First-principles data

Q: What does DFT-r2SCAN give for a Sn dopant on a C site (SnC) in 3C-SiC in F-43m (+3 charge state with 3 unpaired e⁻)?
A: The Sn self-force constant (same in all directions) is 18.1 eV/Å².

Task: estimate the r2SCAN-D4//ωB97X-D3(BJ) result for the gas-phase ligand exchange Ni(CH2CHCH2)Cp + SiH2I2 → NiCpI + SiH2ICH2CHCH2 (remark: not checked against measurements; part of the path wasn't followed, so the barrier may be higher).
Answer: enthalpy of the singlet transition state for step 1 of 2 relative to the separated reactants at 298 K 84.2 kJ mol⁻¹

Q: What does RPBE//rev-vdW-DF2 give for the reaction Ni(EtCp)* → Ni(cyclo[C(CHCH3)CHCHCHCH])* + H* on Ni/Si-terminated NiSi(010) (axes b < a < c) (remark: this method puts whole depositions too far uphill; a bond is so stretched that an adsorbate may be little more than its pieces)?
A: The reaction energy with each species adsorbed separately is -0.08 eV.

Task: estimate the CCSD(T)//ωB97X-D3(BJ) result for the gas-phase dissociative electron attachment e⁻ + SbCl2(OSiMe3) → SbCl(OSiMe3)⁻ + Cl (remark: not checked against measurements).
Answer: thermochemical threshold at 0 K 1.95 eV

Task: estimate the DFT-HSE06 result for B on N's site in h-BN in P63/mmc (at the measured lattice, charge +1, spin 1/2, about C1 symmetry, nucleus: B with 2 N at 1.44 to 1.45 Å and 1 B at 1.69 Å, 1.69 Å from the atom with the most spin) (remark: the state is in doubt; in a test radical the isotropic part was over 25% off the all-electron value).
Answer: principal ¹¹B hyperfine coupling constant of smallest magnitude -2.24 MHz, intermediate-magnitude principal value of A(¹¹B) -8.88 MHz, ¹¹B principal hyperfine component Azz (largest in magnitude) -10.9 MHz and core polarisation term of the ¹¹B isotropic HFCC -0.31 MHz

Q: What does RPBE//rev-vdW-DF2 give for the decomposition of adsorbed SiCl4 to adsorbed SiCl3 and adsorbed Cl on silicon-terminated CoSi2(111) with 16.1 preadsorbed silicon atoms per square nanometer (slab cell with a surface area of 1.12 nm²)?
A: The apparent activation energy relative to the gas-phase reactant is 1.43 eV.

Task: estimate the rev-vdW-DF2 result for (CH3)2NNH2 adsorbed on Ru(0001) precovered with 2.9 tmm per nm² (1.02 nm² cell, tmm: trimethylenemethane).
Answer: net charge of the adsorbed species by Bader analysis 0.12 e, Δφ on adsorption -0.76 eV and highest harmonic wavenumber of the adsorbate 3382 cm-1

Q: What does rev-vdW-DF2//r2SCAN+rVV10 give for the etch step (*Si)3SiBr + MeOH(g) → (*Si)3Si(OCH3) + HBr(g) (MeOH replacing Br) on Br-Si(111) surface with each top Si atom singly terminated (A_cell = 1.15 nm²) (remark: r2SCAN+rVV10 missed its lab check on barriers)?
A: The ΔE‡ relative to the adsorbed reactants is 2.42 eV, the barrier height relative to the separated reactants is 2.20 eV, the reverse activation energy relative to the adsorbed products is 2.32 eV and the overall reaction barrier, taken as the greatest climb from any state to a later one on the energy profile including desorption is 2.42 eV.

Task: estimate the rev-vdW-DF2//r2SCAN+rVV10 result for the reaction NH2(surface) + 1/2 Cl2(g) → Cl(surface) + 1/2 N2(g) + H2(g) on β-Si3N4(10-10) with 4.5 NH2 and 4.5 NH per nm², in which Cl has replaced 3.0 NH2 per nm² (1.32 nm² slab cell) (remark: not checked against measurements).
Answer: mean differential reaction energy over the range from zero to this coverage -0.24 eV

Task: estimate the DFT-r2SCAN result for a Zn atom (bonded to 4 O; 3.40 Å from the defect) at interstitial H (charge -1; as a hydroxyl; nearest metals Zn at 2.5 Å, Zn at 2.5 Å, Zn at 3.3 Å, Zn at 3.4 Å and Zn at 3.6 Å) in amorphous Ga-Zn oxide (Ga:Zn = 1:5) (remark: not checked against measurements; a learned potential made the glass; it may ionize in a larger cell; metals trap two of the electrons, and in HSE06 such forms are almost never as stable as charge +1; without the cell's charged background, about 0.2 eV higher per unit of positive charge; with the core hole its sign may differ).
Answer: initial-state Zn 1s core-level binding energy shift relative to the Zn average in the defect-free film 0.02 eV and initial-state Zn 1s core-level shift (CLS) from the same atom's binding energy in the pristine structure 0.04 eV

Task: estimate the HISS result for a P-site vacancy (VP) in GaP (spin state with total moment 0 μB for defect charge +1 and 1 μB for defect charge 0) (remark: one charge is never the lowest (negative U); the carrier moves to other atoms on the way, and a lower barrier may exist; one vibration describes it poorly; such barriers missed their lab check, and real ones can be far lower).
Answer: Marcus barrier for hole capture in charge state 0 0.82 eV

Task: estimate the DFT-PBEsol result for the band of the symmetric Mo-F stretch of F bonded to three Mo (3 modes per cell) at the reacting site after the step WF4* → WF3* + F* (earlier: WF6 dissociates at its bond to F, then the fragment gives F to the face) on Mo(110) (clean) (1.1 nm² per periodic cell) (remark: such values missed their lab check in r2SCAN+rVV10; the product may have lower forms).
Answer: harmonic vibrational frequency (intensity-weighted average) 419 cm-1